Simulation summary

1. PdAg3 (space group P63/mmc, hexagonal): LDA volume 16 Å³/atom